The (0001) surface of Ba7S3F8 (R-3m) (against: CdTe) was studied in r2SCAN+rVV10, where its semilocal ionization energy equals 4.59 eV and its χ (semilocal DFT) equals 0.92 eV. Within r2SCAN+rVV10, the (001) surface of ZnP2 (P41212) is found to have a semilocal ionization energy of 5.12 eV and a χ (semilocal DFT) of 3.54 eV. Within r2SCAN+rVV10, the (10-1) surface of Cs6Sb2Se7 (P21/m) (remark: about 0.6 eV less on a face of like energy) is found to have a semilocal ionization energy of 4.37 eV and a χ (semilocal DFT) of 2.76 eV. The (001) surface of triclinic scandium vanadium oxide ScVO4 (P-1) was studied in r2SCAN+rVV10 (remark: about 0.3 eV more on a face of like energy), where its semilocal ionization energy equals 7.49 eV and its χ (semilocal DFT) equals 4.86 eV. The (120) surface of triclinic Au1 F30 Li1 Si4 Zn4 (P-1) was studied in r²SCAN, where its semilocal ionization energy equals 10.55 eV and its χ (semilocal DFT) equals 8.41 eV. The (100) surface of wurtzite-derived CdGeN2 (against: water) was studied in r2SCAN+rVV10, where its semilocal ionization energy equals 5.99 eV and its χ (semilocal DFT) equals 4.53 eV. The (100) surface of BaHfN2 (P4/nmm) was studied in r2SCAN+rVV10, where its semilocal ionization energy equals 2.99 eV and its χ (semilocal DFT) equals 1.37 eV. Within r2SCAN+rVV10, the (001) surface of tetragonal cesium lithium tantalum arsenide Cs4Li3TaAs4 (I-42m) is found to have a semilocal ionization energy of 1.35 eV and a χ (semilocal DFT) of -0.08 eV.